According to r2SCAN, F₉Nb₃Rb₂ (No. 12) has a compression modulus of 18 GPa.
At the r²SCAN+rVV10 level, Bi3InSe6 (Pm) shows a compression modulus of 34 GPa.
At the r2SCAN level, Ga₂₀O₄₈Sc₁₁Tc (No. 22) shows a compression modulus of 178 GPa.
At the r2SCAN level, Ga₄Pt₄Tb₃ (No. 71) shows a compression modulus of 129 GPa.
According to r²SCAN+U, Cu₇NiO₄₈Y₂₄ (No. 2) has a compression modulus of 151 GPa.
At the r2SCAN level, Ta3NbC4 (Cmmm) shows a compression modulus of 333 GPa.
At the r²SCAN+D4 level, BiSc2I2 (R-3m) shows a compression modulus of 24 GPa.
At the r²SCAN+rVV10 level, F₆K₂Th (No. 189) shows a compression modulus of 54 GPa.
According to r2SCAN, Ba₂Lu₂O₅ (No. 46) has a compression modulus of 98 GPa.
According to r2SCAN, Al₃Hf₂Zr₂ (No. 191) has a compression modulus of 116 GPa.
At the r2SCAN level, wolframite-type O₄ScTa shows a compression modulus of 190 GPa.
At the r2SCAN level, CaPbAl4O8 (P21) shows a compression modulus of 86 GPa.
At the r2SCAN level, BaAl11 (I41/amd) shows a compression modulus of 70 GPa.
At the r2SCAN level, Al₃GeW₂ (No. 1) shows a compression modulus of 181 GPa.
At the r2SCAN level, BaB4O7 (Pnma) shows a compression modulus of 174 GPa.
At the r2SCAN level, L12 Pt3Pb (Pm-3m) shows a compression modulus of 192 GPa.
According to r²SCAN+rVV10, B₂MgO₆Pb (No. 148) has a compression modulus of 143 GPa.
According to r2SCAN, BaIrO₅ (No. 2) has a compression modulus of 63 GPa.
According to r2SCAN, N₃ZnZr₄ (No. 194) has a compression modulus of 180 GPa.
According to r²SCAN+rVV10, Sb₃Sc₅ (No. 62) has a compression modulus of 80 GPa.
At the r2SCAN level, Mn3Al2Ge (C2/m) shows a compression modulus of 104 GPa.
At the r²SCAN+rVV10 level, ordered Mg₀.₅Cd₀.₅SiP₂ (No. 82) shows a compression modulus of 83 GPa.
At the PBEsol level, Be₈PbSb₁₅Si₈ (No. 5) shows a compression modulus of 61 GPa.
According to r2SCAN, Mo₃O₃₆ReSc₁₇ (No. 1) has a compression modulus of 187 GPa.